Simulation summary

| crystal | symmetry | system | method | remark | isotropic ²⁷Al HFCC [MHz] | b(²⁷Al) = (A∥ − A_iso)/2 [MHz] |
|---|---|---|---|---|---|---|
| wurtzite AlN | P63mc | Ca on Al's site next to interstitial H, charge -1, spin 1/2, about Cs symmetry, nucleus: Al with 4 N at 1.85 to 1.94 Å and 1 H at 2.00 Å, 2.0 Å from the atom with the most spin, mean of 2 alike | DD-PBE0 on HSE06 geometries | this charge is never the stable one; the isotropic part lacks core polarization | -9.54 | 0.96 |
| corundum (Al2O3) | - | defect pair of N at the O position and Si at the Al position, charge -1, spin 1/2, about C1 symmetry, nucleus: Al with 6 O at 1.84 to 1.97 Å, 3.34 Å from the atom with the most spin | PBEsol on HSE06 geometries | this charge is never the stable one; the isotropic part lacks core polarization | 33.7 | 1.30 |